Formula	Space group	Case	Functional	Remark	Result	observed
Nb1 S3 Se1 Sn1	P3m1	-	r2SCAN+rVV10	-	formation enthalpy -0.82 eV/atom	-
Au8 Cu3 Mn1	C2/m	-	HSE	-	DOS within ~0.4 eV of EF 0.251 states/eV per atom; degree of spin polarisation around EF -4.25 %; max. atomic spin moment ms 4.520 μ_B	-
LuInSe2	R3m	-1% biaxial strain in the (0001) plane	r²SCAN	-	calculated Eg^dir 2.117 eV	-
C3 Cd2 N6 Zn1	C2/m	-	PET-OMat-S (machine-learned potential)	-	incompressibility 90 GPa	-
P2 Ta1 V1	Imm2	-	PET-MAD-S 1.6 (machine-learned potential)	-	incompressibility 180 GPa	-
1T-vanadium disulfide	-	+2.4% uniaxial strain along [11-20]	r2SCAN+D3(BJ)+SOC	-	DOS within ~0.2 eV of EF 0.340 states/eV per atom; max. atomic spin moment ms 1.177 μ_B; max. abs. orbital moment on a single atom 0.019 μ_B	-
Ag2 Cl6 Pb1 Sr1	R-3	+0.75% uniaxial strain along [1-100]	GGA-PBEsol	-	strain energy Es 0.081 meV atom⁻¹; uniaxial stress (tension positive) 0.122 GPa	-
Al3 Cu2 Ni1	Cmmm	on the lattice of PtCu2Al3	LDA	-	DOS within ~0.2 eV of EF 0.276 states/eV per atom	-
Ca4ZnIn	P4/mmm	-	r²SCAN	-	formation enthalpy -0.29 eV/atom	-
Ni1 Si1 Ta1	F-43m	at 15 GPa	HSE12s	-	V/N 13.8 Å^3/atom	-
In2Ga3P2As3	Imm2	-1% biaxial strain in the (001) plane	HSE	-	calculated band gap 1.14 eV	-
Rh4 Ru1 Ti5	P4/mmm	-	PET-OMat-S (machine-learned potential)	-	formation enthalpy -0.73 eV/atom	-
Al1 O1 Sc3	Pm-3m	on the lattice of Sc3GaO	r²SCAN	-	DOS within ~0.2 eV of EF 0.624 states/eV per atom; ħω_p (directional average) 3.784 eV; ρ × λ (directional average) 13.23 10⁻¹⁶ Ω m²	-
Na2InGaH4	Amm2	+0.8% uniaxial strain along [001]	PET-OMat-S (machine-learned potential)	without LO-TO splitting	ω_max(Γ) 1589 1/cm	-
corundum-type vanadium trioxide	R-3c	-3.6% biaxial strain in the (10-10) plane	LDA	-	calculated band gap 0.00 eV	unstrained V2O3 (phase not stated): band gap = 0.6 eV (approximate, insulating phase below about 150 K)
Bi1 Se3 Tl1	R3m	on the lattice of BiInSe3	PET-OMAD-S+D3(BJ) (machine-learned potential)	-	softest optical mode frequency at q = 0 (negative if unstable) 42.12 1/cm	-
rocksalt titanium mononitride	-	+2% biaxial strain in the (111) plane, other dimensions held	GGA-PBEsol	without LO-TO splitting	ω_max(Γ) 496 1/cm	-
Al1 Pt3 Ta1	Cmcm	-	LDA	-	formation enthalpy -0.79 eV/atom	-
Ag1 La1 Sn1	P4/nmm	-	HISS+SOC	-	calculated band gap 0.00 eV	-
Ag1 K1 Te1	P4/nmm	-	PET-OMAD-S (machine-learned potential)	-	incompressibility 25 GPa	-
Bi3 Fe2 Pd2 Sb1 Zr4	C2	on the lattice of Zr4Fe2Ni2Bi3Sb	HSE	-	calculated Eg^dir 1.463 eV	-
Ag1 Br1 O2 Sr2	R-3m	-	HSE	-	calculated Eg^dir 4.373 eV	-
Br1 Cl1 H2 Li4 O2	Pm	-	GGA-PBEsol	without LO-TO splitting	ω_max(Γ) 3571 1/cm	-
hexagonal close-packed ruthenium metal	-	+3% uniaxial strain along [0001]	LDA	doubtful	strain energy Es 22.52 meV atom⁻¹	-